Computed values

| crystal | space group | system | theory | remark | result |
|---|---|---|---|---|---|
| zircon-type HfSiO4 | - | rhenium-on-hafnium substitution, Δμi = 0 for all elements, relative to the elemental phases | HSE06 | a hybrid suits this metal reservoir poorly; not checked against measurements | E_form (EF at midgap) 9.45 eV; stable charge state q at midgap EF 0.00 e; defect formation energy at the valence band maximum (q = +3) 3.51 eV; defect formation energy at the valence band maximum (q = +2) 4.29 eV; defect formation energy at the valence band maximum (q = +1) 6.33 eV; defect formation energy at the valence band maximum (q = 0) 9.45 eV |
| rhombohedral Sb2Te3 | R-3m | niobium-on-antimony substitution, Δμi = 0 for all elements, relative to the elemental phases | HSE06 | an unsure finite-size correction; a hybrid suits this metal reservoir poorly; not checked against measurements | E_form (EF at midgap) -0.47 eV; stable charge state q at midgap EF 0.00 e; defect formation energy at the valence band maximum (q = +2) -0.62 eV; defect formation energy at the valence band maximum (q = +1) -0.58 eV; defect formation energy at the valence band maximum (q = 0) -0.47 eV |
| Pb2ZrTiO6 | R3m | interstitial palladium, Δμi = 0 for all elements, relative to the elemental phases | HSE06 | a lower state may be missing; a hybrid suits this metal reservoir poorly; not checked against measurements | E_form (EF at midgap) 2.14 eV; stable charge state q at midgap EF 2 e; defect formation energy at the valence band maximum (q = +4) -3.47 eV; defect formation energy at the valence band maximum (q = +3) -2.70 eV; defect formation energy at the valence band maximum (q = +2) -1.78 eV; defect formation energy at the valence band maximum (q = +1) 0.36 eV |
| ordered Ga0.25Al0.75P | P-43m | beryllium-on-gallium substitution, ordered alloy, chemical potentials referenced to the elemental phases | rev-vdW-DF2 with HSE06 band edges | not checked against measurements | E_form (EF at midgap) 0.36 eV; stable charge state q at midgap EF -1 e |